DFT results

[LDA] MnPtCu2 (P4/mmm), at 7.5 GPa: density of states within about 0.2 eV of the Fermi energy = 0.494 states/eV per atom, average band velocity magnitude at E_F = 4.085 10⁵ m/s, spin polarization around the Fermi energy = -34.64 %, highest spin moment of any atom = 3.615 Bohr magnetons, atomic orbital magnetic moment (most magnetic element) = 0.020 Bohr magnetons
[LDA] tetragonal GaIn2Te2S (P4mm), at p = 1 GPa: density of states within about 0.2 eV of the Fermi energy = 0.396 states/eV per atom
[r2SCAN+rVV10] orthorhombic Al2Cu2CoRu (Fmm2): density of states within about 0.2 eV of the Fermi energy = 0.397 states/eV per atom, spin polarization around the Fermi energy = -31.14 %, highest spin moment of any atom = 1.955 Bohr magnetons
[rMS-RPBEl] MnNi6Ga (P4/mmm), -2.4% uniaxial strain along [001]: density of states within about 0.2 eV of the Fermi energy = 0.583 states/eV per atom, spin polarization around the Fermi energy = -21.26 %, highest spin moment of any atom = 3.394 Bohr magnetons